Computed values

With r2SCAN+rVV10, we obtain for zinc- and titanium-codoped wurtzite GaN, with 16.7% and 16.7% of cation sites occupied, respectively ((0001) growth plane, +2% biaxial strain, disorder represented by a single quasi-random Ga$_{32}$Zn$_{8}$Ti$_{8}$N$_{48}$ supercell) an ECN of N of 3.9 and a mean interatomic distance from N to its bonded neighbors of 1.969 angstrom.
With r²SCAN, we obtain for the neutral V$_\text{Ti}$ defect in TiN (#225) (remark: not checked against measurements) a defect formation energy with the Ti chemical potential set to bulk Ti of 3.11 eV.